SrLiSb (space group Pnma), p-type transport / r2SCAN with spin–orbit coupling (remark: The undoped crystal's own electrons and holes change the coefficient by 10 μV/K or more up to 10¹⁸ per cm³ at 900 K, and the second set's often at heavier doping and lower temperature too. Those values hang on the gap, and on giving electrons and holes the same relaxation time. r2SCAN usually makes a gap too narrow. HSE06 gives these bands a gap of 1.01 eV) / absolute Seebeck coefficient S(T = 600 K) at doping level N = 1e+18 cm⁻³: 468 μV/K / absolute Seebeck coefficient S(T = 600 K) at doping level N = 1e+19 cm⁻³: 279 μV/K / absolute Seebeck coefficient S(T = 600 K) at doping level N = 1e+20 cm⁻³: 129 μV/K
ordered GeSe0.25S0.75 (space group Pm), electron carriers / r2SCAN with spin–orbit coupling (remark: The undoped crystal's own electrons and holes change the coefficient by 10 μV/K or more up to 10¹⁸ per cm³ at 900 K, and the second set's often at heavier doping and lower temperature too. Those values hang on the gap, and on giving electrons and holes the same relaxation time. r2SCAN usually makes a gap too narrow. HSE06 gives these bands a gap of 1.05 eV) / absolute Seebeck coefficient S(T = 600 K) at doping level N = 1e+18 cm⁻³: -546 μV/K / absolute Seebeck coefficient S(T = 600 K) at doping level N = 1e+19 cm⁻³: -350 μV/K / absolute Seebeck coefficient S(T = 600 K) at doping level N = 1e+20 cm⁻³: -165 μV/K / absolute Seebeck coefficient S(T = 600 K) at doping level N = 1e+21 cm⁻³: -74 μV/K
ilmenite-type CdGeO3, electron carriers / r2SCAN with spin–orbit coupling / absolute Seebeck coefficient S(T = 600 K) at doping level N = 1e+18 cm⁻³: -395 μV/K / absolute Seebeck coefficient S(T = 600 K) at doping level N = 1e+19 cm⁻³: -205 μV/K / absolute Seebeck coefficient S(T = 600 K) at doping level N = 1e+20 cm⁻³: -66 μV/K
CuH10C10P2O2I (space group C2), p-type transport / r2SCAN with spin–orbit coupling / absolute Seebeck coefficient S(T = 600 K) at doping level N = 1e+18 cm⁻³: 662 μV/K / absolute Seebeck coefficient S(T = 600 K) at doping level N = 1e+19 cm⁻³: 463 μV/K / absolute Seebeck coefficient S(T = 600 K) at doping level N = 1e+20 cm⁻³: 263 μV/K / absolute Seebeck coefficient S(T = 600 K) at doping level N = 1e+21 cm⁻³: 47 μV/K
Sc2GeS4 (space group Pnma), electrons / r2SCAN with spin–orbit coupling / absolute Seebeck coefficient S(T = 600 K) at doping level N = 1e+18 cm⁻³: -655 μV/K / absolute Seebeck coefficient S(T = 600 K) at doping level N = 1e+19 cm⁻³: -457 μV/K / absolute Seebeck coefficient S(T = 600 K) at doping level N = 1e+20 cm⁻³: -266 μV/K / absolute Seebeck coefficient S(T = 600 K) at doping level N = 1e+21 cm⁻³: -104 μV/K
Ba3SiO5 (space group I4/mcm), electron carriers / HSE06 with spin–orbit coupling / absolute Seebeck coefficient S(T = 600 K) at doping level N = 1e+18 cm⁻³: -731 μV/K / absolute Seebeck coefficient S(T = 600 K) at doping level N = 1e+19 cm⁻³: -532 μV/K / absolute Seebeck coefficient S(T = 600 K) at doping level N = 1e+20 cm⁻³: -335 μV/K / absolute Seebeck coefficient S(T = 600 K) at doping level N = 1e+21 cm⁻³: -138 μV/K
ZnSrO2 (space group Pnma), electron carriers / HSE06 with spin–orbit coupling / absolute Seebeck coefficient S(T = 600 K) at doping level N = 1e+18 cm⁻³: -446 μV/K / absolute Seebeck coefficient S(T = 600 K) at doping level N = 1e+19 cm⁻³: -253 μV/K / absolute Seebeck coefficient S(T = 600 K) at doping level N = 1e+20 cm⁻³: -94 μV/K
TaCuK2Se4 (space group Fddd), electron carriers / HSE06 with spin–orbit coupling / absolute Seebeck coefficient S(T = 600 K) at doping level N = 1e+18 cm⁻³: -727 μV/K / absolute Seebeck coefficient S(T = 600 K) at doping level N = 1e+19 cm⁻³: -528 μV/K / absolute Seebeck coefficient S(T = 600 K) at doping level N = 1e+20 cm⁻³: -330 μV/K / absolute Seebeck coefficient S(T = 600 K) at doping level N = 1e+21 cm⁻³: -134 μV/K